| Formula | Space group | Case | Functional | Surface energy [J/m2] |
|---|---|---|---|---|
| magnesium vanadium oxide Mg<sub>2</sub>VO<sub>4</sub> | I4<sub>1</sub>/amd | (110) surface plane, outermost layer half a plane of Mg<sub>2</sub>O<sub>4</sub>, subsurface V | r²SCAN+U | 1.02 |
| CaSnSiO5 | C2/c | (100) surface, ending in O over O and CaSnSiO | r2SCAN meta-GGA | 0.84 |
| lithium arsenide (Li<sub>3</sub>As) | P6<sub>3</sub>/mmc | (0001) surface plane, outermost layer Li, subsurface LiAs | r2SCAN meta-GGA | 0.48 |
| Ti<sub>2</sub>Co<sub>2</sub>Ir<sub>2</sub>GaAl | P-4m2 | (001) surface plane, outermost layer half a plane of TiGa, subsurface CoIr | r2SCAN meta-GGA | 2.80 |